DFT results

diamond cubic Si (Fd-3m), Ga on Si's site next to interstitial Cr, charge +1, spin 2, about Cs symmetry, nucleus: Si with 4 Si at 2.33 to 2.36 Å, 4.88 Å from the atom with the most spin | DD-PBE0 on HSE06 geometries | integrated spin magnetization in the atom's Voronoi volume: 0.023 electrons
monoclinic hafnium dioxide, Si–Si complex (Si_Hf–Si_Hf), charge -1, spin 1/2, about C1 symmetry, nucleus: Hf with 7 O at 2.04 to 2.23 Å, 3.46 Å from the atom with the most spin | HSE06 (remark: this charge is never the stable one) | integrated spin magnetization in the atom's Voronoi volume: 0.008 electrons | d-orbital spin population in the atom's PAW sphere: 0.008 electrons
alpha-quartz silicon(IV) oxide, Mg–Li complex (Mg_Si–Liᵢ), charge 0, spin 1/2, about C1 symmetry, nucleus: Si with 4 O at 1.60 to 1.63 Å, 3.73 Å from the atom with the most spin | r²SCAN on HSE06 geometries | integrated spin magnetization in the atom's Voronoi volume: 0.000 electrons
β-Si3N4 (P63/m), Ir on Si's site, charge -1, spin 1, about Cs symmetry, nucleus: Si with 4 N at 1.66 to 1.75 Å, 3.06 Å from the atom with the most spin, mean of 2 alike | r²SCAN on HSE06 geometries (remark: the ground state is unsure) | integrated spin magnetization in the atom's Voronoi volume: 0.017 electrons
ordered Hf₀.₅Zr₀.₅O₂ (Pc, No. 7), La–Ti complex (La_Zr–Ti_Hf), polar orthorhombic phase, Hf and Zr in alternate (001) planes, charge -2, spin 1/2, about C1 symmetry, nucleus: Ti with 7 O at 1.92 to 2.48 Å, part of the defect and with the most spin | r²SCAN on HSE06 geometries | integrated spin magnetization in the atom's Voronoi volume: 0.871 electrons
4H-SiC (P63mc), Si on C's site next to interstitial C, 4H polytype, charge +1, spin 1/2, on the quasi-cubic site of C, about Cs symmetry, nucleus: Si with 1 C at 1.90 Å and 4 Si at 2.18 to 2.33 Å, part of the defect, 1.9 Å from the atom with the most spin | HSE06 (remark: this charge is never the stable one) | integrated spin magnetization in the atom's Voronoi volume: 0.028 electrons | spin-up minus spin-down s occupation in the atom's PAW sphere: -0.003 electrons | net p-electron spin within the atom's projector augmented-wave sphere: -0.003 electrons | d-orbital spin population in the atom's PAW sphere: 0.014 electrons
Ge (germanium), substitutional Pt impurity, at the measured lattice, charge -1, spin 1/2, about Cs symmetry, nucleus: Ge with 4 Ge at 2.45 Å, 6.2 Å from the atom with the most spin, mean of 2 alike | DD-PBE0 on HSE06 geometries (remark: sensitive to the k-mesh) | integrated spin magnetization in the atom's Voronoi volume: 0.035 electrons
monoclinic zirconium oxide, Si–Si complex (Si_Zr–Si_Zr), charge -1, spin 1/2, about C1 symmetry, nucleus: Zr with 7 O at 2.07 to 2.26 Å, 3.37 Å from the atom with the most spin | r²SCAN on HSE06 geometries (remark: this charge is never the stable one) | integrated spin magnetization in the atom's Voronoi volume: 0.118 electrons
zinc-blende SiGe (F-43m), interstitial Cr, an ordered alloy, charge +1, spin 5/2, about Td symmetry, nucleus: Ge with 4 Si at 2.39 to 2.40 Å, 4.9 Å from the atom with the most spin, mean of 4 alike | PBEsol on HSE06 geometries | integrated spin magnetization in the atom's Voronoi volume: 0.017 electrons
GaAs (gallium monoarsenide), Si–vacancy complex (Si_Ga–V_As), charge +1, spin 1/2, about Cs symmetry, nucleus: Ga with 4 As at 2.44 to 2.49 Å, 4.04 Å from the atom with the most spin | HSE06 (remark: this charge is never the stable one) | integrated spin magnetization in the atom's Voronoi volume: 0.025 electrons | spin-up minus spin-down s occupation in the atom's PAW sphere: 0.004 electrons | net p-electron spin within the atom's projector augmented-wave sphere: 0.017 electrons | d-orbital spin population in the atom's PAW sphere: 0.003 electrons
corundum (aluminium oxide), Se dopant on an O site, charge +1, spin 1/2, about C2 symmetry, nucleus: Se with 4 Al at 2.18 to 2.33 Å, part of the defect and with the most spin | DD-PBE0 on HSE06 geometries (remark: this charge is never the stable one) | integrated spin magnetization in the atom's Voronoi volume: 0.625 electrons
C (carbon) (Fd3̄m, No. 227), substitutional Os impurity, charge +1, spin 1/2, about D2d symmetry, nucleus: Os with 12 C at 1.83 to 2.59 Å, part of the defect and with the most spin | r²SCAN on HSE06 geometries (remark: another electronic state than HSE06's) | integrated spin magnetization in the atom's Voronoi volume: 0.688 electrons
cassiterite (tin(IV) oxide), Pd dopant on a Sn site, charge +1, spin 1/2, about C2v symmetry, nucleus: Pd with 6 O at 1.95 to 2.00 Å, part of the defect, 1.95 Å from the atom with the most spin | HSE06 | integrated spin magnetization in the atom's Voronoi volume: 0.143 electrons | spin-up minus spin-down s occupation in the atom's PAW sphere: -0.001 electrons | net p-electron spin within the atom's projector augmented-wave sphere: -0.003 electrons | d-orbital spin population in the atom's PAW sphere: 0.146 electrons
hexagonal lanthanum(III) oxide (P3̄m1, No. 164), Sr–vacancy complex (Sr_La–V_O), charge 0, spin 1/2, on the O site with 6 La at a mean 2.73 Å, about Cs symmetry, nucleus: La with 7 O at 2.36 to 2.72 Å, 6.18 Å from the atom with the most spin | HSE06 | integrated spin magnetization in the atom's Voronoi volume: 0.001 electrons
wurtzite AlN (P63mc), Mo on Al's site, charge -1, spin 2, about C1 symmetry, nucleus: Mo with 4 N at 2.11 to 2.18 Å, part of the defect and with the most spin | DD-PBE0 on HSE06 geometries | integrated spin magnetization in the atom's Voronoi volume: 2.859 electrons
ZrSiO4 (I41/amd), P on Si's site next to a vacancy of O, charge 0, spin 1/2, about Cs symmetry, nucleus: P with 3 O at 1.60 to 1.63 Å, part of the defect, 3.08 Å from the atom with the most spin | HSE06 | integrated spin magnetization in the atom's Voronoi volume: 0.101 electrons | spin-up minus spin-down s occupation in the atom's PAW sphere: 0.041 electrons | net p-electron spin within the atom's projector augmented-wave sphere: 0.013 electrons | d-orbital spin population in the atom's PAW sphere: 0.009 electrons